DFT results

## h-boron nitride (space group P63/mmc), aluminum substituting for boron, M_tot = 1 μ_B at q = -1, M_tot = 0 μ_B at q = -2
HSE06 results
remark: one charge is never the lowest (negative U)
(-2/-1) defect level above the top of the valence band: 5.14 eV
(-2/-1) defect level below the bottom of the conduction band: 0.40 eV

## initially clean Cu2O(111) with 7.3 nm⁻² of O replaced, each by 2 Cl, reaction O(surface) + Cl2(g) → 2 Cl(surface) + 1/2 O2(g), periodic surface cell, 1.24 nm² in area
rev-vdW-DF2//r2SCAN+rVV10 results
remark: not checked against measurements; a rebuilt layer, which a real surface needn't reach
ΔEr averaged over coverage from 0 to this value: -1.10 eV